{"formula": "rhombohedral Zr₅C₃As₂(011̄2) slab", "sg": "R3̄m, No. 166", "case": "outermost layer As, subsurface Zr, Zr, C and ZrC", "xc": "r2SCAN", "E_surf [J m⁻²]": 1.50}
{"formula": "V3Mn2Ru", "sg": "P4/mmm", "case": "(100) surface, ending in half a plane of V over Mn2Ru", "xc": "r2SCAN", "E_surf [J m⁻²]": 2.52}
{"formula": "HoCo3Cu2", "sg": "P6/mmm", "case": "(10-11) surface, ending in half a plane of Co over Cu", "xc": "r2SCAN", "E_surf [J m⁻²]": 2.02}
{"formula": "BaNb2O6", "sg": "C2221", "case": "(110) surface, ending in NbO2 over BaNbO3", "xc": "r2SCAN", "E_surf [J m⁻²]": 1.09}
{"formula": "monoclinic CoGeS(100) slab", "sg": "P2₁/c, No. 14", "case": "outermost layer Ge, subsurface Co", "xc": "r2SCAN", "E_surf [J m⁻²]": 1.06}
{"formula": "hexagonal La(OH)3", "sg": "P63/m", "case": "(11-20) surface, ending in 2 H over O and O", "xc": "r2SCAN", "E_surf [J m⁻²]": 0.45}
{"formula": "ullmannite-type PdSbS", "sg": "P213", "case": "(210) surface, ending in S (out of Sb2S2) over half a plane of Pd, Sb2S (out of Sb2S2) and Pd", "xc": "r2SCAN", "E_surf [J m⁻²]": 0.70}
{"formula": "LaYCu2Si2", "sg": "P-3m1", "case": "(0001) surface, ending in half a plane of La over CuSi", "xc": "r2SCAN", "E_surf [J m⁻²]": 1.45}